Within r2SCAN with half a core hole, an O atom (neighbours Zn at 2.02 Å (which has 4 O), Zn at 2.03 Å (4 O), In at 2.10 Å (5 O), In at 2.23 Å (5 O)) in amorphous In-Zn oxide (In:Zn = 1:5) (defect-free, quenched sample 4, 1 eV broadening, energy scale calibrated to ZnO's measured peak) (remark: not checked against measurements; a learned potential made the glass) is found to have a peak cross-section of the O K-edge absorption (1st of 4 peaks) of 1.04 Mb, a peak cross-section of the O K-edge absorption (2nd of 4 peaks) of 0.90 Mb, a peak cross-section of the O K-edge absorption (3rd of 4 peaks) of 0.62 Mb and a peak cross-section of the O K-edge absorption (4th of 4 peaks) of 0.45 Mb.

A C atom (in C12H10Co2O6; bonded to O and Co; one of 3 alike) of reacted dicobalt hexacarbonyl tert-butylacetylene (rearranged) on pristine AlN (10-10) facet (at a coverage of 0.59/nm²) was studied in HSE06 ΔSCF on r2SCAN+rVV10 geometries (remark: its lab check passed, but had no case like this; other products may be lower; less sure, as electrons probably drifted into a level that the hole pulls down), where its core-level C 1s binding energy (from the vacuum level of the adsorbate-free surface, calibrated to one measured line) equals 292.84 eV.

Within r2SCAN+rVV10, one HF molecule in GeSe<sub>2</sub> in the amorphous state (deepest energy well in a single cell, centered 3.03 Å from the closest atom of the undisturbed matrix, with a closest contact of 2.18 Å between H and Se) (remark: not checked against measurements; a learned potential made the glass) is found to have a solution energy (from the free gas, negative if bound) of -0.55 eV and a zero-point correction to the solution energy of 0.05 eV.

An O atom (bonded to 3 In and 1 Zn; 2.54 Å from the defect) at an O vacancy holding one H (charge -1; as H on metal; the missing O was bonded to 2 In and 1 Ga; nearest metals Ga at 1.7 Å, In at 1.8 Å, In at 2.2 Å, Ga at 3.1 Å and Ga at 3.4 Å) in amorphous In-Ga-Zn oxide (In:Ga:Zn = 3:2:1) was studied in LAK on r2SCAN geometries (remark: such values missed their lab check; a learned potential made the glass; it may ionize in a larger cell; metals trap two of the electrons, and in HSE06 such forms are almost never as stable as charge +1), where its quadrupole coupling C_Q of ¹⁷O equals -1.25 MHz.

Within rev-vdW-DF2//r2SCAN+rVV10, the reaction N-GaMe2* + NH3 + NH3 → N-GaMe(NH2)* + CH4 + NH3 (co-reactant's ligand exchange; following N-H* + GaMe3 → N-GaMe2* + CH4; the grafted Ga is bonded to one N and one NH2 of the surface) on β-Si<sub>3</sub>N<sub>4</sub>(0001) terminated with 6.0 NH<sub>2</sub> and 6.0 NH groups per nm² (in-plane supercell area of 1.50 nm²) (remark: r2SCAN+rVV10 missed its lab check on barriers) is found to have an activation barrier (from the adsorbed state) of 1.55 eV, a transition-state energy (relative to the separated reactants) of 0.75 eV and a reverse barrier (from the adsorbed products) of 1.73 eV.

interstitial H near the Si(111)/SiO<sub>2</sub> interface (2.0 Å inside a-SiO<sub>2</sub> from interface 1, coordinated by 1 O (q = +1) or 1 Si (q = -1)) was studied in DFT-HSE06 (remark: one site in one model; its rebonding leaves an atom further out short of a bond; the defect moves or rebonds away from this site), where its net spin moment (charge state 0) equals 1 μB, its length of the H atom's shortest bond, to H (charge state 0) equals 0.745 Å, its intrinsic atomic orbital (IAO) charge of the H atom (charge state 0) equals 0.00 e and its largest Hirshfeld spin of one atom, on Si (charge state 0) equals 0.56 μB.

Within r2SCAN-D4//ωB97X-D3(BJ), the gas-phase dissociative ionization e⁻ + V(NtBu)F3 → V(NtBu)F2 + F⁺ + 2 e⁻ (remark: not checked against measurements; the double hybrid and the other functionals disagree) is found to have a thermochemical threshold energy at 0 K of 22.95 eV.

An O atom (bonded to 3 In and 1 Zn; 2.87 Å from the defect) at an O vacancy with one H 2.4 Å away (charge -1; as H on metal; the missing O was bonded to 2 In, 1 Ga and 1 Zn; the metals nearest to the vacant site are In at 1.5 Å, In at 1.8 Å, Zn at 2.6 Å, Ga at 2.9 Å and Zn at 3.7 Å) in amorphous In-Ga-Zn-O (In:Ga:Zn = 5:1:3) was studied in DFT-r2SCAN (remark: such values missed their lab check; a learned potential made the glass; it may ionize in a larger cell; metals trap two of the electrons, and in HSE06 such forms are almost never as stable as charge +1), where its quadrupole coupling C_Q of ¹⁷O equals -2.30 MHz and its field-gradient asymmetry η equals 0.60.